* the reaction H2* → 2 H* on Mo(321) precovered with 1.8 C6H6 per nm², 1.67 nm² cell: optB88-vdW//rev-vdW-DF2 (remark: the same calculation in rev-vdW-DF2 missed its lab check on clean surfaces' barriers; the clean surface's cell may differ in width) ΔE_a,app (covered − clean), with gas-phase reference states 0.12 eV
* the reaction Ru(CH2CHCHCH2)(PhEt)* → Ru(CH2CHCHCH)(PhEt)* + H* on Ru(10-15) precovered with 5.9 CO per nm², 1.69 nm² cell, PhEt: ethylbenzene: r²SCAN+rVV10//rev-vdW-DF2 (remark: the same calculation in rev-vdW-DF2 missed its lab check on clean surfaces' barriers) ΔE_a,app (covered − clean), with gas-phase reference states 0.40 eV
* surface reaction (CH3)2NNH2* → CH3N(CH2)NH2* + H* over Ir(111) at a Me-amd coverage of 2.5 per nm², 1.61 nm² cell, Me-amd: N,N'-dimethylacetamidinate: rev-vdW-DF2 (remark: this method missed its lab check on clean surfaces' barriers; the clean surface's cell may differ in width) ΔE_a,app (covered − clean), with gas-phase reference states 0.83 eV